First-principles data

## vacuum-separated ZrO₂ (111) slab containing 6 cation planes and constructed from the non-centrosymmetric orthorhombic structure (space group Pca2_1), polarization along c, 1 OH⁻ added on the face P points toward and 1 H⁺ on the face it points away from, 1 Sr replacing Zr with 1 O vacancy per 46 Å² cell, dopants in the first cation layer of the face P points away from
r²SCAN on r²SCAN+rVV10 geometries results
remark: the same calculation in r2SCAN+rVV10 missed its lab check; includes a lasting rearrangement of the host; the doped film is only metastable with the dopants in the middle
Sr segregation energy relative to the central layer of the film, negative for favorable segregation: -2.287 eV per Sr